Relaxed structures from a DFT study of Mn substituting for Al at the coincidence interface of Al3Sc(111) with N-terminated wurtzite AlN(000-1)

They can include metastable forms and reference structures, such as a clean host or a free molecule. Learned potentials proposed many of the starting structures, and made any amorphous part.

A slab (Al132MnN52Sc27, net moment 9.9 μB), relaxed in r2SCAN with the first 42 atoms held:
212
Lattice="11.5584 0 0 -5.7792 10.0099 0 0 0 37.7" pbc="T T F"
N 8.093 0.797 13.529
N -0.288 1.554 13.53
Al 9.463 2.091 13.466
N 9.018 3.924 13.533
N 5.02 0.044 13.587
N 2.839 2.342 13.647
N 5.932 3.157 13.574
N 0.586 4.606 13.583
N 3.678 5.422 13.57
N 6.767 6.238 13.65
N -1.651 6.96 13.588
N 1.432 7.695 13.643
N 4.521 8.515 13.576
N -3.883 9.276 13.588
Al 3.24 0.523 14.183
Al 6.345 1.363 14.18
Al 1.031 2.829 14.208
Al 4.173 3.673 14.19
Al 7.252 4.425 14.202
Al -1.172 5.153 14.186
Al 1.919 5.875 14.188
Al 4.947 6.727 14.184
Al -3.413 7.491 14.183
Al -0.34 8.261 14.179
Al 2.761 9.023 14.195
Al 5.872 9.765 14.184
Al -2.12 7.066 16.731
Al -3.563 9.593 16.725
Al -0.656 9.577 16.728
Al 6.552 2.018 16.8
Al 0.74 2.106 16.828
Sc 3.612 2.074 16.824
Al 5.075 4.538 16.765
Al 7.989 4.525 16.83
Al -0.712 4.599 16.801
Al 2.209 4.629 16.763
Sc 6.587 7.032 16.822
Sc 0.801 7.121 16.827
Al 3.72 7.064 16.758
Al 2.271 9.589 16.826
Al 5.16 9.605 16.795
Sc 9.444 2.069 16.915
N 3.24 0.55 6.542
N 4.124 3.631 6.534
N 1.892 5.927 6.54
N 5.008 6.716 6.501
N -3.433 7.481 6.542
N -0.328 8.248 6.52
N 6.351 1.312 6.553
N 0.998 2.846 6.59
N 7.237 4.399 6.554
N -1.214 5.17 6.566
N 2.786 9.017 6.559
N 5.895 9.795 6.615
Al 5.07 0.016 6.836
N 9.461 2.089 6.814
Al 0.518 4.604 6.849
Al -1.601 6.952 6.843
Al 4.616 8.488 6.845
Al 8.087 0.833 6.873
Al -0.296 1.562 6.859
Al 2.733 2.362 6.863
Al 5.918 3.053 6.857
Al 9.06 3.909 6.875
Al 3.72 5.473 6.853
Al 6.728 6.217 6.851
Al 1.393 7.744 6.859
Al -3.928 9.295 6.878
N 4.981 0.037 8.81
Al 9.452 2.083 8.833
N 2.843 2.328 8.798
N 5.895 3.166 8.797
N 0.59 4.684 8.816
N 3.657 5.402 8.8
N 6.806 6.215 8.793
N -1.682 6.985 8.814
N 1.465 7.715 8.797
N 4.523 8.494 8.816
N -3.842 9.263 8.815
N 8.104 0.756 8.889
N 8.976 3.917 8.889
N -0.308 1.581 8.966
Al 6.318 1.326 9.183
Al 1.042 2.874 9.186
Al -1.202 5.192 9.195
Al 5 6.709 9.203
Al -0.334 8.254 9.205
Al 5.893 9.766 9.172
Al 3.244 0.541 9.296
Al 4.125 3.629 9.287
Al 7.218 4.434 9.29
Al 1.899 5.936 9.291
Al -3.424 7.479 9.295
Al 2.779 8.988 9.296
N 6.309 1.343 11.149
N 3.227 0.55 11.218
N 1.07 2.87 11.162
N 4.128 3.632 11.203
N 7.208 4.442 11.202
N -1.181 5.19 11.159
N 1.904 5.939 11.21
N 5.007 6.704 11.169
N -3.436 7.474 11.218
N -0.317 8.253 11.18
N 2.762 8.981 11.209
N 5.908 9.738 11.151
Al 8.073 0.78 11.544
Al -0.273 1.557 11.46
N 9.448 2.096 11.456
Al 5.015 0.04 11.64
Al 9.009 3.947 11.551
Al 0.578 4.636 11.643
Al -1.644 6.965 11.643
Al 4.556 8.501 11.639
Al 2.809 2.349 11.678
Al 5.908 3.131 11.656
Al 3.682 5.429 11.652
Al 6.768 6.224 11.681
Al 1.436 7.714 11.678
Al -3.891 9.273 11.657
Sc 0.806 0.429 19.222
Al 3.675 0.388 19.168
Sc 6.567 0.367 19.22
Al 9.471 0.385 19.203
Al -0.662 2.931 19.206
Al 2.207 2.934 19.171
Al 5.12 2.895 19.152
Al 7.976 2.896 19.206
Sc -2.148 5.418 19.224
Al 0.766 5.408 19.151
Sc 3.67 5.41 19.224
Al 6.543 5.381 19.173
Al -3.547 7.926 19.17
Al -0.683 7.912 19.167
Al 2.256 7.909 19.17
Al 5.121 7.924 19.15
Sc -2.106 8.745 21.55
Al -0.654 1.238 21.569
Al 2.224 1.242 21.558
Al 5.114 1.233 21.553
Al 8.006 1.233 21.567
Al -2.115 3.746 21.57
Al 3.667 3.745 21.557
Sc 6.55 3.732 21.56
Sc 0.781 3.752 21.552
Al -3.562 6.242 21.562
Al -0.671 6.244 21.552
Al 2.234 6.241 21.556
Al 5.117 6.24 21.562
Al -4.994 8.749 21.559
Al 0.785 8.74 21.551
Sc 3.677 8.74 21.552
Al 0.778 2.072 23.925
Sc 3.672 2.074 23.916
Al 6.566 2.082 23.94
Sc 9.451 2.076 23.94
Al -0.663 4.569 23.931
Al 2.235 4.578 23.915
Al 5.112 4.58 23.92
Al 8 4.57 23.936
Al -2.113 7.076 23.912
Sc 0.783 7.075 23.909
Al 3.679 7.071 23.913
Sc 6.563 7.074 23.942
Al -3.559 9.579 23.91
Al -0.66 9.583 23.916
Al 2.23 9.583 23.927
Al 5.119 9.582 23.919
Sc 0.775 0.397 26.281
Al 3.662 0.378 26.259
Sc 6.57 0.417 26.262
Al 9.457 0.414 26.308
Al 2.241 2.889 26.28
Al 5.136 2.929 26.285
Sc -2.104 5.417 26.26
Al 0.789 5.42 26.27
Sc 3.675 5.412 26.294
Al 6.567 5.377 26.314
Al -3.541 7.911 26.313
Al -0.677 7.915 26.262
Al 2.243 7.915 26.258
Al 5.119 7.914 26.305
Al -0.696 2.903 26.352
Al 8.026 2.929 26.385
Al 4.975 1.306 28.478
Al 0.785 8.639 28.473
Sc 0.85 3.742 28.584
Al -3.558 6.196 28.638
Al -0.641 6.213 28.623
Sc 3.647 8.755 28.649
Al 2.186 1.205 28.686
Al 8.167 1.376 28.676
Al 3.67 3.79 28.7
Al 5.101 6.229 28.69
Al 2.247 6.251 28.676
Al -4.981 8.747 28.667
Sc -2.061 8.764 28.73
Al -0.681 1.267 28.788
Sc 6.501 3.702 28.817
Mn -2.044 3.792 28.825
Al 6.409 0.356 30.463
Al -2.126 6.623 30.892
Sc 0.775 7.269 30.937
Al 0.817 2.043 31.023
Sc 3.792 2.002 30.952
Al -0.439 4.606 31.013
Al 3.701 7.04 31.028
Sc 6.59 6.995 30.996
Al 5.236 9.551 30.957
Al 2.236 4.613 31.131
Al 4.903 4.658 31.149
Al -3.684 9.615 31.115
